Simulation summary

- the aqueous cleavage of the Ge-Ge bond of Ge(GeH3)(OH)2-GeH3 (a cluster model of germanium) by water (helped by HF), 3 further explicit waters, etchant at 1 mol/L, direct path with no adduct: PBE0-D3(BJ)/SMD//B3LYP-D4 (remark: this method missed its lab check; the change with temperature is unreliable; ωB97M-V's barriers for Ge and SiGe are far above those from measured etch rates) log10 of the Eyring rate constant per bond (s⁻¹) at 80 °C and 1 M etchant -9.6
- Si-Ge bond breaking by HF(aq) in SiGe modeled as a Si(GeH3)2F-GeH3 cluster, extra explicit waters: 3, etchant: 1 M, mechanism: associative: r2SCAN-D4/SMD//B3LYP-D4 (remark: this method missed its lab check; the change with temperature is unreliable; ωB97M-V's barriers for Ge and SiGe are far above those from measured etch rates) log10 of the Eyring rate constant per bond (s⁻¹) at 80 °C and 1 M etchant 0.2
- the aqueous cleavage of the Ge-Cl bond of Ge(OH)3-Cl by HF2⁻, 3 further explicit waters, etchant at 1 mol/L, associative path: ωB97M-V/C-PCM//B3LYP-D4 (remark: this method missed its lab check; the change with temperature is unreliable) log10 of the Eyring rate constant per bond (s⁻¹) at 80 °C and 1 M etchant 9.8
- the aqueous cleavage of the Si-Si bond of SiH2(OH)-Si(SiH3)2GeH3 (a cluster model of SiGe) by HF, 3 further explicit waters, etchant at 1 mol/L, associative path: ωB97M-V/C-PCM//B3LYP-D4 (remark: this method missed its lab check; the change with temperature is unreliable) log10 of the Eyring rate constant per bond (s⁻¹) at 80 °C and 1 M etchant 1.5
- Y-O bond breaking by H3PO4(aq) in Y2O3 modeled as an Y(OH)F(H2O)-OY(OH)2(H2O) cluster, with 3 extra explicit water molecules and 1 M etchant, route where the new group first attaches to the metal: PBE0-D3(BJ)/SMD//B3LYP-D4 (remark: this method missed its lab check; the change with temperature is unreliable; the vibrations don't confirm a saddle; the metal has fewer neighbors than in many solids, so may react far more easily than its film; the metal may hold too few waters; ωB97M-V's barriers on metals are below measured ones; forms with a further bridge, which can be much lower, were left out) log10 of the Eyring rate constant per bond (s⁻¹) at 80 °C and 1 M etchant 8.3, log10 of the Eyring rate constant per bond (s⁻¹) at 160 °C and 1 M etchant 9.3
- oxidation of the Si-Si bond in the SiGe cluster model Si(GeH3)2(OH)-SiH3 by aqueous H2O2, multistep oxidation in 1 M etchant with 3 extra explicit solvent waters: PBE0-D3(BJ)/SMD//B3LYP-D4 (remark: this method missed its lab check; the change with temperature is unreliable) log10 of the Eyring rate constant per bond (s⁻¹) at 80 °C and 1 M etchant -3.2
- aqueous Si–O cleavage reaction between NH2OH (reacting at its O site) and Si(OH)3-OSiH3 (a molecular model of SiO2), extra explicit waters: 3, etchant: 1 M, mechanism: associative: r2SCAN-D4/SMD//B3LYP-D4 (remark: this method missed its lab check; the change with temperature is unreliable) log10 of the Eyring rate constant per bond (s⁻¹) at 80 °C and 1 M etchant -0.6
- reaction of the silicon oxynitride model cluster Si(OSiH3)3-NHSiH3 with HF and H3O⁺ in water to break the Si–N bond, 3 additional explicit water molecules, 1 M preassociated etchant, associative pathway: r2SCAN-D4/SMD//B3LYP-D4 (remark: this method missed its lab check; the change with temperature is unreliable; ωB97M-V's Si-N barriers are far below those from measured etch rates) lg(k/s⁻¹) per bond from Eyring theory at 80 °C and c(preassociated etchant) = 1 mol/L 5.3
- aqueous cleavage of the Zn-O bond of Zn(OH)(H2O)2-OZn(OH)(H2O)2 (a cluster model of an oxide of In, Ga, Zn or Sn, such as IGZO or ITO) by NH2OH (by its O), with 3 extra explicit water molecules and 1 M etchant, route where the new group first attaches to the metal: LC-ωPBE-D3(BJ)/SMD//B3LYP-D4 (remark: this method missed its lab check; the change with temperature is unreliable; the metal has fewer neighbors than in many solids, so may react far more easily than its film; the metal may hold too few waters; ωB97M-V's barriers on metals are below measured ones; forms with a further bridge, which can be much lower, were left out) log10 of the Eyring rate constant per bond (s⁻¹) at 80 °C and 1 M etchant 5.7
- the aqueous cleavage of the Ge-S bond of GeH2(OH)-SGeH3 (a cluster model of GeS2) by water, 3 further explicit waters, in pure water, associative path: r2SCAN-D4/SMD//B3LYP-D4 (remark: this method missed its lab check; the change with temperature is unreliable; rough, as its top isn't a saddle) log10 k (Eyring, per bond, k in s⁻¹, 80 °C, pure water) -1.3, log10 k (Eyring, per bond, k in s⁻¹, 160 °C, pure water) -0.3
- P–O bond cleavage in PH(O)(OCH2CH3)-OCH2CH3 via acid hydrolysis with H3O⁺ in water, extra explicit waters: 3, etchant: 1 M, mechanism: associative: PBE0-D3(BJ)/SMD//B3LYP-D4 (remark: this method missed its lab check; the change with temperature is unreliable; a lower path may exist; probably too high, as the hydronium must stay beside the bond) log10 of the Eyring rate constant per bond (s⁻¹) at 80 °C and 1 M etchant -7.0, log10 of the Eyring rate constant per bond (s⁻¹) at 160 °C and 1 M etchant -5.0
- wet-etch reaction in which aqueous H2F3⁻ breaks the Si-Si bond of silicon modeled as a SiH(SiH3)2-SiH3 cluster, extra explicit waters: 3, etchant: 1 M, mechanism: associative: LC-ωPBE-D3(BJ)/SMD//B3LYP-D4 (remark: this method missed its lab check; the change with temperature is unreliable) log10 of the Eyring rate constant per bond (s⁻¹) at 80 °C and 1 M etchant -7.6